Computed values

* α-AlF<sub>3</sub>(01-12) + 1 AlF<sub>3</sub>, reaction Al(Me2amd)* + F* + H(Me2amd)(g) → Al(Me2amd)2* + HF(g) (Me2amd = N,N'-dimethylacetamidinate) at the added Al atom (originally bonded to 5 F), 1.92 nm² slab cell: ωB97M-V//r2SCAN+rVV10 (remark: not checked against measurements; a state may be metastable) ΔE of ligand uptake -0.22 eV
* fluorinated α-Al2O3(0001), with 15.3 F per nm², reaction AlH* + F* + H2(g) → AlH2* + HF(g) at a top Al atom (originally bonded to 3 O and 3 F), 1.37 nm² cell: r2SCAN+rVV10 (remark: not checked against measurements) ΔE of ligand uptake 2.21 eV
* HfF4(100), reaction Hf(CH3COO)2* + F* + CH3COOH(g) → Hf(CH3COO)3* + HF(g) at a top Hf atom (originally bonded to 6 F), 1.52 nm² cell: ωB97M-V//r2SCAN+rVV10 (remark: not checked against measurements) ΔE of ligand uptake -0.49 eV
* F-covered monoclinic HfO<sub>2</sub>(-111), 18.3 F atoms/nm², reaction Hf(acac)2* + F* + Sn(acac)2(g) → Hf(acac)3* + SnF(acac)(g) at a top Hf atom (originally bonded to already come out onto the surface, 6.3 Å from its site, and has 6 F), rebuilt surface geometry, in-plane cell area 1.31 nm²: RPBE//r2SCAN+rVV10 (remark: not checked against measurements; crowded by its periodic images; the surface has many rebuilt forms, and lower ones may exist; the surface is metastable, as it has a lower form) ΔE of ligand uptake 0.42 eV
* F-covered monoclinic HfO<sub>2</sub>(-111), 18.3 F atoms/nm², reaction Hf* + F* + CH4(g) → Hf(CH3)* + HF(g) at a top Hf atom (originally bonded to already come out onto the surface, 6.3 Å from its site, and has 6 F), rebuilt surface geometry, in-plane cell area 1.31 nm²: ωB97M-V//r2SCAN+rVV10 (remark: not checked against measurements; the surface has many rebuilt forms, and lower ones may exist; the surface is metastable, as it has a lower form) ΔE of ligand uptake 2.31 eV
* ZrF<sub>4</sub>(100) in the β phase, reaction Zr(C2H5)3* + F* + C2H6(g) → Zr(C2H5)4* + HF(g) at a top Zr atom (originally bonded to 6 F), 1.54 nm² slab cell: rev-vdW-DF2//r2SCAN+rVV10 (remark: not checked against measurements) ΔE of ligand uptake 3.80 eV
* fluorinated hexagonal wurtzite (P6_3mc) ZnO(10-10) with 11.9 F/nm², reaction Zn(PEt3)* + PEt3(g) → Zn(PEt3)2* at a top Zn atom (originally bonded to 4 F and 1 O), 1.34 nm² slab cell: RPBE//r2SCAN+rVV10 (remark: not checked against measurements; a state may be metastable; crowded by its periodic images; the surface is metastable, as it has a lower form) ΔE of ligand uptake -0.11 eV
* (110)-oriented ZnF<sub>2</sub> surface, reaction Zn* + F* + HI(g) → ZnI* + HF(g) at a top Zn atom (originally bonded to 5 F), 1.65 nm² slab cell: RPBE//r2SCAN+rVV10 (remark: not checked against measurements) ΔE of ligand uptake -0.20 eV
* clean (100) surface of CaO, reaction Ca* + Hhfac(g) → Ca(hfac)* + H* (on O) at a top Ca atom (originally bonded to 5 O), 1.37 nm² slab cell: ωB97M-V//r2SCAN+rVV10 (remark: not checked against measurements) ΔE of ligand uptake -3.14 eV
* GaF<sub>3</sub> (amorphous), reaction Ga(CH3)* + F* + Al(CH3)3(g) → Ga(CH3)2* + AlF(CH3)2(g) at a top Ga atom (originally bonded to 5 F), 1.39 nm² slab cell: r2SCAN+rVV10 (remark: not checked against measurements; a state may be metastable; one site of one small amorphous model) ΔE of ligand uptake -0.24 eV
* ScF<sub>3</sub> (100) facet at its site of sixfold coordination, reaction Sc(CH3)* + F* + CH4(g) → Sc(CH3)2* + HF(g) at a top Sc atom (originally bonded to 6 F), 1.62 nm² slab cell: rev-vdW-DF2//r2SCAN+rVV10 (remark: not checked against measurements) ΔE of ligand uptake 2.96 eV
* ZrF<sub>4</sub>(-111) in the β phase, reaction ZrCl* + F* + SiCl4(g) → ZrCl2* + SiFCl3(g) at a top Zr atom (originally bonded to 6 F), 1.80 nm² slab cell: HSE06-D3(BJ)//r2SCAN+rVV10 (remark: not checked against measurements) ΔE of ligand uptake -0.08 eV
* (0001)-oriented LaF<sub>3</sub> surface, reaction La* + F* + Zn(C2H5)2(g) → La(C2H5)* + ZnF(C2H5)(g) at a top La atom (originally bonded to 9 F), 1.33 nm² slab cell: RPBE//r2SCAN+rVV10 (remark: not checked against measurements) ΔE of ligand uptake 2.01 eV
* α-cristobalite SiO<sub>2</sub>(101) with an F coverage of 4.9 nm⁻², reaction Si* + F* + SiI4(g) → SiI* + SiFI3(g) at a top Si atom (originally bonded to 3 O and 1 F), 1.63 nm² slab cell: ωB97M-V//r2SCAN+rVV10 (remark: not checked against measurements) ΔE of ligand uptake 0.13 eV
* bare bixbyite In2O3(111), reaction In(SCH3)* + CH3SH(g) → In(SCH3)2* + H* (on O) at a top In atom (originally bonded to 5 O), 1.78 nm² cell: rev-vdW-DF2//r2SCAN+rVV10 (remark: not checked against measurements; a state may be metastable) ΔE of ligand uptake -1.25 eV
* (10-14)-oriented MgCl<sub>2</sub> surface, reaction Mg(OCH3)* + Cl* + CH3OH(g) → Mg(OCH3)2* + HCl(g) at a top Mg atom (originally bonded to 5 Cl), 1.56 nm² slab cell: rev-vdW-DF2//r2SCAN+rVV10 (remark: not checked against measurements) ΔE of ligand uptake 0.23 eV
* clean anatase TiO<sub>2</sub> (101) slab, reaction Ti* + CH3OH(g) → Ti(OCH3)* + H* (on O) at a top Ti atom (originally bonded to 5 O), 1.55 nm² slab cell: RPBE//r2SCAN+rVV10 (remark: not checked against measurements) ΔE of ligand uptake -0.22 eV
* (10-14)-oriented NiCl<sub>2</sub> surface, reaction Ni* + CNCH3(g) → Ni(CNCH3)* at a top Ni atom (originally bonded to 5 Cl), 1.44 nm² slab cell: HSE06-D3(BJ)//r2SCAN+rVV10 (remark: not checked against measurements) ΔE of ligand uptake -1.04 eV
* AlOF (amorphous), reaction Al* + F* + SiH4(g) → AlH* + SiH3F(g) at a top Al atom (originally bonded to 4 F and 2 O), rebuilt surface geometry, in-plane cell area 1.39 nm²: r2SCAN+rVV10 (remark: not checked against measurements; one site of one small amorphous model) ΔE of ligand uptake 0.85 eV
* (110)-oriented MgF<sub>2</sub> surface, reaction Mg* + F* + CH4(g) → Mg(CH3)* + HF(g) at a top Mg atom (originally bonded to 5 F), 1.58 nm² slab cell: rev-vdW-DF2//r2SCAN+rVV10 (remark: not checked against measurements; a state may be metastable) ΔE of ligand uptake 3.47 eV
* fluorinated rutile SnO2(110), with 9.3 F per nm², reaction SnH* + F* + H2(g) → SnH2* + HF(g) at a top Sn atom (originally bonded to 5 O and 1 F), 1.29 nm² cell: rev-vdW-DF2//r2SCAN+rVV10 (remark: not checked against measurements; a state may be metastable; sensitive to the slab's thickness) ΔE of ligand uptake 2.25 eV